First-principles data

[r2SCAN+rVV10] P42/nmc HfO2(101) on Fm-3m Pd(111) (remark: this method missed its lab check): film material's bulk k-value (static, out-of-plane) = 66.3, clamped-ion bulk permittivity of the film material in the film thickness direction = 4.78
[r2SCAN+rVV10] Pnma SrHfO3(001) on monolayer WSe2 (remark: this method missed its lab check): film material's bulk k-value (static, out-of-plane) = 25.9, clamped-ion bulk permittivity of the film material in the film thickness direction = 4.13